Relaxed structures from a DFT study of AlH3(N(CH3)3) adsorbed on Al/Ir-terminated IrAl(110) precovered with 3.9 Al per nm²

They can include metastable forms and reference structures, such as a clean host or a free molecule. Learned potentials proposed many of the starting structures, and made any amorphous part.

A slab (Al37C3H12Ir32N), relaxed in rev-vdW-DF2 with the first 32 atoms held:
85
Lattice="10.4141 0 0 -3.4714 9.8185 0 0 0 25" pbc="T T F"
Ir 0.868 1.227 6
Al 3.471 1.227 6
Ir 6.075 1.227 6
Al 8.678 1.227 6
Al 0 3.682 6
Ir 2.603 3.682 6
Al 5.207 3.682 6
Ir 7.81 3.682 6
Ir -0.868 6.136 6
Al 1.736 6.136 6
Ir 4.339 6.136 6
Al 6.943 6.136 6
Al -1.736 8.591 6
Ir 0.868 8.591 6
Al 3.471 8.591 6
Ir 6.075 8.591 6
Al 0 0 8.126
Ir 2.603 0 8.126
Al 5.207 0 8.126
Ir 7.81 0 8.126
Ir -0.868 2.455 8.126
Al 1.736 2.455 8.126
Ir 4.339 2.455 8.126
Al 6.943 2.455 8.126
Al -1.736 4.909 8.126
Ir 0.868 4.909 8.126
Al 3.471 4.909 8.126
Ir 6.075 4.909 8.126
Ir -2.603 7.364 8.126
Al 0 7.364 8.126
Ir 2.603 7.364 8.126
Al 5.207 7.364 8.126
Ir 0.863 1.244 10.228
Al 3.465 1.221 10.247
Ir 6.068 1.218 10.23
Ir 2.607 3.666 10.228
Ir 7.817 3.692 10.231
Ir -0.875 6.127 10.212
Ir 4.357 6.138 10.228
Ir 0.875 8.602 10.214
Al 3.467 8.583 10.247
Ir 6.058 8.589 10.228
Al 8.682 1.225 10.284
Al 0.008 3.688 10.251
Al 5.203 3.685 10.284
Al 1.741 6.133 10.281
Al 6.945 6.146 10.251
Al -1.741 8.595 10.281
Al 6.941 2.453 12.316
Al -0.001 7.363 12.335
Ir 2.595 0.015 12.351
Ir 4.329 2.432 12.37
Ir -0.859 2.475 12.377
Ir 0.878 4.899 12.357
Al 3.451 4.924 12.383
Ir 6.091 4.924 12.377
Ir 2.621 7.361 12.351
Ir 7.797 7.37 12.357
Al -3.451 9.804 12.383
Ir 4.321 9.801 12.37
Al -1.704 4.953 12.533
Al 1.735 2.456 12.588
Al 5.209 7.364 12.588
Al 1.702 9.771 12.589
Al 8.639 1.241 14.259
Al 5.234 3.649 14.259
Al 1.52 6.308 14.286
Al -1.503 8.446 14.286
H -0.882 4.533 15.584
H 8.064 5.553 15.571
H 1.645 6.147 15.954
H -1.696 8.514 15.952
C -1.648 5.005 16.217
Al 0.044 7.428 16.168
H 8.219 4.224 16.772
N -1.002 5.947 17.171
H 0.68 4.681 17.426
H 7.637 7.087 17.387
H 0.625 8.253 17.413
C -0.067 5.191 18.046
C -2.048 6.571 18.023
H -0.63 4.447 18.634
H 7.855 5.791 18.613
H 0.442 5.89 18.722
H -1.58 7.299 18.699

A slab (Al37C3H12Ir32N), relaxed in rev-vdW-DF2 with the first 32 atoms held:
85
Lattice="10.4141 0 0 -3.4714 9.8185 0 0 0 25" pbc="T T F"
Ir 0.868 1.227 6
Al 3.471 1.227 6
Ir 6.075 1.227 6
Al 8.678 1.227 6
Al 0 3.682 6
Ir 2.603 3.682 6
Al 5.207 3.682 6
Ir 7.81 3.682 6
Ir -0.868 6.136 6
Al 1.736 6.136 6
Ir 4.339 6.136 6
Al 6.943 6.136 6
Al -1.736 8.591 6
Ir 0.868 8.591 6
Al 3.471 8.591 6
Ir 6.075 8.591 6
Al 0 0 8.126
Ir 2.603 0 8.126
Al 5.207 0 8.126
Ir 7.81 0 8.126
Ir -0.868 2.455 8.126
Al 1.736 2.455 8.126
Ir 4.339 2.455 8.126
Al 6.943 2.455 8.126
Al -1.736 4.909 8.126
Ir 0.868 4.909 8.126
Al 3.471 4.909 8.126
Ir 6.075 4.909 8.126
Ir -2.603 7.364 8.126
Al 0 7.364 8.126
Ir 2.603 7.364 8.126
Al 5.207 7.364 8.126
Ir 0.886 1.236 10.187
Al 3.473 1.209 10.246
Ir 6.076 1.21 10.233
Al 0.001 3.679 10.231
Ir 2.594 3.679 10.219
Ir 7.816 3.703 10.219
Ir -0.868 6.122 10.232
Ir 4.346 6.154 10.244
Ir 0.887 8.59 10.23
Ir 6.037 8.577 10.213
Al 8.665 1.235 10.281
Al 5.212 3.69 10.276
Al 1.739 6.146 10.288
Al 6.948 6.137 10.285
Al -1.726 8.568 10.277
Al 3.469 8.615 10.309
Al 10.38 0.001 12.167
Ir 2.58 0.002 12.344
Ir 4.328 2.428 12.316
Al 7.003 2.449 12.307
Ir -0.836 2.487 12.344
Ir 0.856 4.886 12.351
Al 3.491 4.883 12.352
Ir 6.078 4.886 12.406
Al -0.032 7.388 12.397
Ir 2.608 7.38 12.404
Ir 7.807 7.367 12.39
Ir 7.798 0.035 12.537
Al 1.741 2.433 12.558
Al 8.666 4.906 12.593
Al 5.227 7.372 12.568
Al 1.646 9.806 12.789
Al 5.353 3.438 14.257
Al 1.75 6.041 14.26
Al -2.244 9.014 14.282
Al 9.527 1.091 14.384
H 5.219 0.201 14.592
Al 6.853 0.605 14.802
H 6.249 2.243 15.307
H 8.407 1.302 15.61
H 4.035 7.569 15.704
H 1.7 8.186 16.054
H 5.34 8.626 16.322
C 4.335 8.231 16.528
N 3.37 9.36 16.627
C 2.009 8.829 16.889
H 1.299 9.663 16.972
H 4.348 7.663 17.475
H 8.254 0.768 17.625
C 7.226 0.414 17.764
H 6.551 1.28 17.804
H 2.011 8.243 17.825
H 3.682 9.665 18.707

A slab (Al37C3H12Ir32N), relaxed in rev-vdW-DF2 with the first 32 atoms held:
85
Lattice="10.4141 0 0 -3.4714 9.8185 0 0 0 25" pbc="T T F"
Ir 0.868 1.227 6
Al 3.471 1.227 6
Ir 6.075 1.227 6
Al 8.678 1.227 6
Al 0 3.682 6
Ir 2.603 3.682 6
Al 5.207 3.682 6
Ir 7.81 3.682 6
Ir -0.868 6.136 6
Al 1.736 6.136 6
Ir 4.339 6.136 6
Al 6.943 6.136 6
Al -1.736 8.591 6
Ir 0.868 8.591 6
Al 3.471 8.591 6
Ir 6.075 8.591 6
Al 0 0 8.126
Ir 2.603 0 8.126
Al 5.207 0 8.126
Ir 7.81 0 8.126
Ir -0.868 2.455 8.126
Al 1.736 2.455 8.126
Ir 4.339 2.455 8.126
Al 6.943 2.455 8.126
Al -1.736 4.909 8.126
Ir 0.868 4.909 8.126
Al 3.471 4.909 8.126
Ir 6.075 4.909 8.126
Ir -2.603 7.364 8.126
Al 0 7.364 8.126
Ir 2.603 7.364 8.126
Al 5.207 7.364 8.126
Ir 0.885 1.229 10.228
Ir 6.068 1.217 10.213
Al -0.004 3.674 10.246
Ir 2.587 3.68 10.227
Ir 7.818 3.692 10.214
Ir -0.875 6.127 10.23
Al 6.937 6.13 10.246
Ir 4.334 6.153 10.228
Ir 0.875 8.601 10.232
Ir 6.079 8.575 10.227
Al 3.474 1.237 10.252
Al 8.683 1.223 10.281
Al 5.202 3.685 10.28
Al 1.74 6.134 10.283
Al -1.739 8.594 10.283
Al 3.479 8.597 10.252
Ir -0.851 2.453 12.35
Al 6.942 2.453 12.339
Ir 6.068 4.925 12.35
Al -0.001 7.363 12.315
Ir 2.619 0.015 12.378
Al 10.393 0.015 12.382
Ir 4.326 2.461 12.357
Ir 0.849 4.892 12.369
Al 3.492 4.895 12.382
Ir 7.8 7.34 12.369
Ir 2.613 7.384 12.378
Ir 4.35 9.808 12.357
Al 5.238 0.044 12.541
Al 1.737 2.455 12.586
Al 8.645 4.863 12.588
Al 5.207 7.365 12.586
Al 8.475 1.401 14.287
Al 5.437 3.549 14.286
Al 1.694 6.148 14.258
Al -1.712 8.555 14.258
H 4.334 0.894 15.514
H 2.886 9.288 15.534
H 8.592 1.24 15.956
H 5.246 3.604 15.956
Al 6.928 2.438 16.159
C 4.405 0.953 16.61
C 2.906 9.386 16.629
H 3.959 1.899 16.941
N 5.834 0.896 17.031
H 3.943 9.29 16.974
H 3.857 0.106 17.056
H 2.291 8.587 17.077
H 7.495 3.239 17.422
C 5.906 1.021 18.51
H 6.953 0.966 18.831
H 5.494 1.99 18.815
H 5.329 0.207 18.981

A slab (Al37C3H12Ir32N), relaxed in rev-vdW-DF2 with the first 32 atoms held:
85
Lattice="10.4141 0 0 -3.4714 9.8185 0 0 0 25" pbc="T T F"
Ir 0.868 1.227 6
Al 3.471 1.227 6
Ir 6.075 1.227 6
Al 8.678 1.227 6
Al 0 3.682 6
Ir 2.603 3.682 6
Al 5.207 3.682 6
Ir 7.81 3.682 6
Ir -0.868 6.136 6
Al 1.736 6.136 6
Ir 4.339 6.136 6
Al 6.943 6.136 6
Al -1.736 8.591 6
Ir 0.868 8.591 6
Al 3.471 8.591 6
Ir 6.075 8.591 6
Al 0 0 8.126
Ir 2.603 0 8.126
Al 5.207 0 8.126
Ir 7.81 0 8.126
Ir -0.868 2.455 8.126
Al 1.736 2.455 8.126
Ir 4.339 2.455 8.126
Al 6.943 2.455 8.126
Al -1.736 4.909 8.126
Ir 0.868 4.909 8.126
Al 3.471 4.909 8.126
Ir 6.075 4.909 8.126
Ir -2.603 7.364 8.126
Al 0 7.364 8.126
Ir 2.603 7.364 8.126
Al 5.207 7.364 8.126
Ir 0.875 1.237 10.231
Ir 6.079 1.211 10.228
Ir 2.597 3.672 10.212
Ir 7.828 3.683 10.228
Ir -0.885 6.135 10.228
Ir 4.347 6.147 10.214
Al 6.939 6.129 10.247
Ir 0.863 8.608 10.228
Al 3.465 8.585 10.247
Ir 6.068 8.582 10.23
Al 3.479 1.233 10.251
Al 8.675 1.23 10.283
Al 0.003 3.691 10.251
Al 5.213 3.678 10.281
Al 1.73 6.141 10.281
Al -1.732 8.589 10.284
Al 3.471 4.909 12.336
Ir 6.092 4.907 12.35
Al 6.941 9.817 12.316
Ir 2.613 0.02 12.377
Ir 4.349 2.444 12.357
Ir -0.852 2.47 12.377
Al 6.922 2.469 12.382
Ir 0.855 4.916 12.357
Al 0.021 7.349 12.383
Ir 7.793 7.346 12.371
Ir 2.595 7.379 12.351
Ir 4.329 9.795 12.37
Al 1.767 2.499 12.533
Al 5.207 0.001 12.588
Al -1.734 4.909 12.588
Al 5.174 7.316 12.589
Al 8.704 1.194 14.259
Al 4.995 3.852 14.284
Al 1.97 5.99 14.287
Al -1.776 8.606 14.259
H 2.417 2.137 15.535
H 1.017 3.244 15.626
H 5.126 3.702 15.952
H 1.771 6.048 15.954
C 1.712 2.633 16.219
Al 3.521 4.969 16.167
H 1.145 1.867 16.775
N 2.463 3.497 17.17
H 4.078 2.125 17.273
H 4.109 5.792 17.41
H 0.777 4.729 17.535
C 3.402 2.654 17.956
C 1.504 4.14 18.107
H 2.831 1.92 18.551
H 3.992 3.293 18.625
H 0.977 3.363 18.687
H 2.051 4.804 18.787

A slab (Al37C3H12Ir32N), relaxed in rev-vdW-DF2 with the first 32 atoms held:
85
Lattice="10.4141 0 0 -3.4714 9.8185 0 0 0 25" pbc="T T F"
Ir 0.868 1.227 6
Al 3.471 1.227 6
Ir 6.075 1.227 6
Al 8.678 1.227 6
Al 0 3.682 6
Ir 2.603 3.682 6
Al 5.207 3.682 6
Ir 7.81 3.682 6
Ir -0.868 6.136 6
Al 1.736 6.136 6
Ir 4.339 6.136 6
Al 6.943 6.136 6
Al -1.736 8.591 6
Ir 0.868 8.591 6
Al 3.471 8.591 6
Ir 6.075 8.591 6
Al 0 0 8.126
Ir 2.603 0 8.126
Al 5.207 0 8.126
Ir 7.81 0 8.126
Ir -0.868 2.455 8.126
Al 1.736 2.455 8.126
Ir 4.339 2.455 8.126
Al 6.943 2.455 8.126
Al -1.736 4.909 8.126
Ir 0.868 4.909 8.126
Al 3.471 4.909 8.126
Ir 6.075 4.909 8.126
Ir -2.603 7.364 8.126
Al 0 7.364 8.126
Ir 2.603 7.364 8.126
Al 5.207 7.364 8.126
Ir 0.875 1.237 10.232
Ir 6.079 1.211 10.227
Ir 2.596 3.672 10.213
Ir 7.828 3.683 10.228
Ir -0.885 6.135 10.227
Ir 4.347 6.147 10.214
Al 6.938 6.129 10.246
Ir 0.863 8.608 10.228
Al 3.466 8.584 10.246
Ir 6.068 8.581 10.23
Al 3.479 1.233 10.251
Al 8.675 1.23 10.283
Al 0.003 3.691 10.252
Al 5.212 3.678 10.28
Al 1.73 6.14 10.281
Al -1.732 8.589 10.283
Al 3.47 4.907 12.339
Ir 6.092 4.907 12.35
Al 6.942 9.817 12.315
Ir 2.613 0.019 12.377
Ir 4.35 2.444 12.356
Ir -0.853 2.47 12.378
Al 6.922 2.469 12.382
Ir 0.854 4.915 12.357
Al 0.021 7.349 12.382
Ir 7.792 7.346 12.369
Ir 2.596 7.379 12.35
Ir 4.329 9.795 12.369
Al 1.767 2.498 12.54
Al 5.207 0.001 12.586
Al -1.735 4.909 12.586
Al 5.174 7.317 12.588
Al 8.703 1.191 14.258
Al 5.005 3.854 14.286
Al 1.967 6.002 14.288
Al -1.778 8.601 14.258
H 2.841 1.936 15.485
H 0.832 3.38 15.548
H 5.116 3.688 15.956
H 1.773 6.059 15.955
Al 3.458 4.884 16.159
C 2.884 2.008 16.582
C 0.931 3.421 16.643
H 3.927 1.889 16.902
H 2.266 1.208 17.024
N 2.369 3.335 17.026
H 0.508 4.367 17.001
H 0.381 2.574 17.089
H 4.021 5.684 17.425
C 2.482 3.425 18.504
H 3.537 3.349 18.795
H 2.092 4.392 18.843
H 1.909 2.607 18.973
